Computed values

[N12-SX] Hg2SiGeTe2 (space group Pm) (remark: doubtful: it includes the strain energy of another functional's geometry): enthalpy of mixing ΔH_mix from the P3m1 end members HgGeTe and HgSiTe = 2.033 meV/atom